Simulation summary

We ran HSE06@PBE on cubic BaSrZrSnO₆ in F4̄3m (-1.5% strain applied along the [001] axis) and found that its calculated minimum direct band gap is 6.247 eV.

We ran GFN1-xTB (tight binding) on hexagonal WMoS₂Se₂ in P6̄m2 (ε_biax = -0.5% in the (0001) plane) and found that its energy relative to the unstrained structure is 0.566 meV atom⁻¹ and its mean in-plane normal stress in the tension-positive convention is -0.982 GPa.

When monoclinic CoNi₃Ge₂Si₂ in Pm (ε_biax = +1.6% in the (010) plane) is calculated with PET-OMat-S (machine-learned potential), the energy relative to the unstrained structure is 2.173 meV atom⁻¹ and the mean in-plane normal stress in the tension-positive convention is 1.772 GPa.

When orthorhombic YScInN₃ in Imm2 (ε_biax = -1.6% in the (001) plane) is calculated with PBEsol, the V/N is 12.4 Å3/atom.

We ran MACE-MPA-0 (machine-learned potential) on tetragonal WReO₆ in I4/mmm and found that its relative energy vs. P4/mbm ordering is 9.729 meV atom⁻¹.

We ran PBE on monoclinic IrPtSi₂ in P2₁/m and found that its a is 5.473 Å, its cell parameter along the b axis is 3.580 Å, its cell length c is 6.095 Å, its D_calc is 12.34 g/cc, its mean nearest-neighbour distance is 2.423 Å and its ∠(a, c) of the conventional cell is 90.65 degrees.

When trigonal ZrSe₂ in P3̄m1 is calculated with PBE+D3(BJ), the K0 is 36 GPa.

We ran LDA on monoclinic GeSiO₄ in P2₁ (ε_biax = +2% in the (001) plane) and found that its maximum first-shell O–neighbour separation r_max is 1.744 Å and its εzz (z normal to the (001) plane) is -0.108 %.

When trigonal Ge₂Al₂S₅ in P3̄m1 is calculated with rVV10, the density of electronic states g(E) within roughly 0.2 eV on either side of the Fermi level is 0.018 states/eV per atom.

We ran PBE on YSi2TaO8 in I-4m2 and found that its lowest q = 0 optical phonon frequency ν_opt (minus sign if imaginary) is 125.2 cm⁻¹, its mean clamped-ion dielectric constant is 4.165, its direction-averaged n(0) is 2.041 and its birefringence (ne − no) is 0.090.

When rhombohedral Li₈HfO₆ in R3̄ is calculated with PBE, the calculated minimum direct band gap is 5.564 eV.

When AuIn in P4/mmm (started as Cmmm) is calculated with r2SCAN+rVV10, the V/N is 20.2 Å3/atom.